formula & space group & system & functional & remark & result \\
\hline
delta-SnAu & No. 194 & - & r2SCAN+SOC & - & mean density of states in a window of roughly ±0.4 eV centred on E_F 0.335 states/eV per atom \\
Mg4Ca3Ge4 & No. 12 & Ge-site Zn (6-fold site), site fraction 1/12 & optPBE-vdW & - & mean density of states in a window of roughly ±0.4 eV centred on E_F 0.250 states/eV per atom \\
Sn2Au2CuAg & No. 12 & Ag-site Cd, site fraction 1/6 & GGA-PBEsol & - & mean density of states in a window of roughly ±0.4 eV centred on E_F 0.318 states/eV per atom \\
GaSr3O & No. 221 & - & TM & - & mean density of states in a window of roughly ±0.4 eV centred on E_F 0.679 states/eV per atom \\
D019 Co3Mo & No. 194 & Co-site W, site fraction 1/18 & r2SCAN+rVV10 & - & mean density of states in a window of roughly ±0.4 eV centred on E_F 0.774 states/eV per atom; spin polarization near E_F -5.90 %; total spin magnetic moment of the cell 11.31 μB; highest spin magnetic moment among all atomic sites 1.129 μB \\
YbVO4 & I41/amd & - & DFT-LDA & - & mean density of states in a window of roughly ±0.4 eV centred on E_F 1.465 states/eV per atom; spin polarization near E_F -85.03 %; highest spin magnetic moment among all atomic sites 0.839 μB \\
Mo3As & Pm-3n & - & rSCAN & - & mean density of states in a window of roughly ±0.4 eV centred on E_F 0.634 states/eV per atom \\
Sc3SiTe2 & C2/m & - & GGA-PBEsol & - & mean density of states in a window of roughly ±0.4 eV centred on E_F 0.407 states/eV per atom; Voigt–Reuss–Hill shear modulus 44.26 GPa; VRH Young's modulus 110.4 GPa; Hill-averaged Poisson ratio 0.247; v_L (polycrystal) 5.108 km/s; transverse acoustic velocity v_T in polycrystalline form 2.962 km/s \\
ZrY4N5 & No. 87 & neutral Zr-on-Y antisite, 30-atom simulation cell & optB88-vdW & - & mean density of states in a window of roughly ±0.4 eV centred on E_F 0.184 states/eV per atom \\
Ta7Ir & Pm-3 & neutral O interstitial, 32-atom cell & r2SCAN meta-GGA & - & mean density of states in a window of roughly ±0.4 eV centred on E_F 0.749 states/eV per atom \\
CoIrW2 & No. 123 & neutral missing Co atom, 32-atom simulation cell & SOGGA11 & - & mean density of states in a window of roughly ±0.4 eV centred on E_F 0.671 states/eV per atom \\
GaZnMg6 & No. 38 & neutral missing Mg atom (site 2 of 4), 32-atom simulation cell & HSE06 hybrid DFT & - & mean density of states in a window of roughly ±0.4 eV centred on E_F 0.306 states/eV per atom \\
Pb3CdS4 & No. 221 & - & DFT-LDA & - & mean density of states in a window of roughly ±0.4 eV centred on E_F 0.116 states/eV per atom \\
YHf2Zr3N6 & P-1 & neutral Zr vacancy (site 2 of 2), 36-atom cell & r2SCAN+SOC & - & mean density of states in a window of roughly ±0.4 eV centred on E_F 0.244 states/eV per atom \\
Ho2CP2O2 & No. 12 & - & GGA-PBEsol & - & mean density of states in a window of roughly ±0.4 eV centred on E_F 1.315 states/eV per atom; spin polarization near E_F -86.60 %; highest spin magnetic moment among all atomic sites 3.720 μB \\
Ni2DyP2 & No. 139 & Dy-site Y, site fraction 1/5 & v2-sregTM & - & mean density of states in a window of roughly ±0.4 eV centred on E_F 0.934 states/eV per atom; spin polarization near E_F -58.09 %; total spin magnetic moment of the cell 18.17 μB; highest spin magnetic moment among all atomic sites 4.542 μB \\
CuPd2La2 & No. 71 & neutral missing La atom, 40-atom simulation cell & HSE06 hybrid DFT & - & mean density of states in a window of roughly ±0.4 eV centred on E_F 0.578 states/eV per atom \\
Sc2SbBi & R-3m & neutral Bi-on-Sb antisite, 28-atom cell & WC & - & mean density of states in a window of roughly ±0.4 eV centred on E_F 0.224 states/eV per atom \\
Cu8SnGe & P422 & - & SCAN & - & mean density of states in a window of roughly ±0.4 eV centred on E_F 0.281 states/eV per atom \\
In2Sc2Y2O & No. 139 & - & DFT-LDA & doubtful: the average over energy may be far from the value at the Fermi level itself, and can even change the other way & mean density of states in a window of roughly ±0.4 eV centred on E_F 0.613 states/eV per atom \\
Pd2MnTe4 & I41/amd & - & GGA-PBEsol & - & mean density of states in a window of roughly ±0.4 eV centred on E_F 0.657 states/eV per atom; spin polarization near E_F -11.71 %; highest spin magnetic moment among all atomic sites 3.002 μB \\
Al2CrTi3C2 & No. 156 & - & DFT-LDA & - & mean density of states in a window of roughly ±0.4 eV centred on E_F 0.495 states/eV per atom \\
PtPdCuSn & I-4m2 & Ag substituting for Pt, 1 in 8 & GGA-PBEsol & - & mean density of states in a window of roughly ±0.4 eV centred on E_F 0.381 states/eV per atom \\
Sr2Ni2GeSi & P4mm & - & r2SCAN meta-GGA & - & mean density of states in a window of roughly ±0.4 eV centred on E_F 0.689 states/eV per atom \\
MgCuIn4 & I4/mcm & Li substituting for Mg, 1 in 4 & r2SCAN+rVV10 & doubtful & mean density of states in a window of roughly ±0.4 eV centred on E_F 0.288 states/eV per atom \\
ZnRu2W & No. 225 & neutral Zn-on-W antisite, 32-atom simulation cell & vdW-DF3-opt1 & - & mean density of states in a window of roughly ±0.4 eV centred on E_F 0.408 states/eV per atom \\
Ni6LaSi4 & No. 187 & neutral missing Ni atom (12-fold site), 33-atom simulation cell & r2SCAN+rVV10 & - & mean density of states in a window of roughly ±0.4 eV centred on E_F 0.556 states/eV per atom \\
Cu4IrNb & No. 216 & Cu-site Ru, site fraction 1/16 & r2SCAN meta-GGA & - & mean density of states in a window of roughly ±0.4 eV centred on E_F 0.431 states/eV per atom \\
Zn5AgAu8 & No. 82 & Zn-site In (site 1 of 2), site fraction 1/10 & GGA-PBEsol & - & mean density of states in a window of roughly ±0.4 eV centred on E_F 0.280 states/eV per atom \\
Al2Cu9Ge & No. 123 & neutral Ge-on-Cu antisite (site 2 of 4), 48-atom simulation cell & r2SCAN+D3(BJ) & - & mean density of states in a window of roughly ±0.4 eV centred on E_F 0.271 states/eV per atom \\
GaAg3Ba4 & No. 25 & neutral missing Ba atom (next to 3 Ag and 4 Ga), 32-atom simulation cell & GGA-PBEsol & - & mean density of states in a window of roughly ±0.4 eV centred on E_F 0.781 states/eV per atom \\
GaTi4C2Se & No. 187 & Ti-site Nb (site 2 of 2), site fraction 1/16 & GGA-PBEsol & - & mean density of states in a window of roughly ±0.4 eV centred on E_F 0.327 states/eV per atom \\